DFT results

[rev-vdW-DF2] CO adsorbed on Al-terminated γ-TiAl(110) precovered with 13.9 N per nm², 1.37 nm² cell (remark: the surface itself rearranges; the layer rearranges into a higher form than its reference, and a lower one may exist; the layer has a lower arrangement that the search missed; may include a further rebuilding of the surface): shortest bond from adsorbate C to surface Ti = 1.98 Å, shortest bond from adsorbate C to surface Al = 2.08 Å, shortest bond from adsorbate O to surface Al = 1.85 Å, C-O bond length within the adsorbate = 1.48 Å